Simulation summary

formula & symmetry & system & theory & result \\
\hline
Ti2V2Co & I4/mmm & - & PBEsol+DMFT at 600 K with a fixed double counting, paramagnetic & band gap of the paramagnetic state from DMFT 0.0 eV; DMFT mass enhancement 1.31; DMFT Sommerfeld coefficient C_el/T per formula unit 19.9 mJ/(mol K²); largest equal-time local moment along one axis in DMFT 1.91 Bohr magnetons; DMFT local moment m_loc on long timescales 0.30 Bohr magnetons \\
rubidium iron oxide (Rb₃FeO₃) & C2/m & double counting: following, kelvin: 600 & PBEsol+DMFT at 600 K, paramagnetic & band gap of the paramagnetic state from DMFT 3.2 eV; largest long-lived local moment along one axis in paramagnetic DMFT 4.60 Bohr magnetons; largest equal-time local moment along one axis in DMFT 4.66 Bohr magnetons \\
intermetallic FeCuZn & P4/nmm & double counting: fixed, bands: pbesol, kelvin: 600 & PBEsol+DMFT at 600 K with a fixed double counting, paramagnetic & band gap of the paramagnetic state from DMFT 0.0 eV; DMFT mass enhancement 3.53; DMFT Sommerfeld coefficient C_el/T per formula unit 36.6 mJ/(mol K²); DMFT local moment m_loc on long timescales 1.53 Bohr magnetons; largest equal-time local moment along one axis in DMFT 2.21 Bohr magnetons \\
HfNi5 & F-43m & - & r2SCAN+DMFT at 600 K with a fixed double counting, paramagnetic & band gap of the paramagnetic state from DMFT 0.0 eV; largest equal-time local moment along one axis in DMFT 1.01 Bohr magnetons; largest long-lived local moment along one axis in paramagnetic DMFT 0.26 Bohr magnetons \\